B2 Ba1 Hf1 O6 (R$\bar{3}$) / HSE06 / second-order elastic constant C$_{13}$ 67.88 GPa / second-order elastic constant C$_{33}$ 90.49 GPa / second-order elastic constant C$_{44}$ 24.60 GPa / ν$_{VRH}$ 0.309 / polycrystalline longitudinal sound velocity 5.319 km/s / transverse sound velocity v$_t$ of the polycrystalline aggregate 2.795 km/s
In2CdF4 (I4/mmm) / rVV10 / second-order elastic constant C$_{13}$ 18.67 GPa / second-order elastic constant C$_{33}$ 38.72 GPa / second-order elastic constant C$_{44}$ 17.38 GPa / ν$_{VRH}$ 0.273
Hf1 Rh1 Zr2 (P4/mmm) / HSE06 / second-order elastic constant C$_{13}$ 96.43 GPa / second-order elastic constant C$_{33}$ 171.5 GPa / second-order elastic constant C$_{44}$ 47.56 GPa / ν$_{VRH}$ 0.343 / polycrystalline longitudinal sound velocity 4.434 km/s / transverse sound velocity v$_t$ of the polycrystalline aggregate 2.170 km/s
O3 Pd1 Sr1 (P6$_3$mc) / GGA-PBEsol / second-order elastic constant C$_{13}$ 29.86 GPa / second-order elastic constant C$_{33}$ 231.9 GPa / second-order elastic constant C$_{44}$ 1.94 GPa / ν$_{VRH}$ 0.377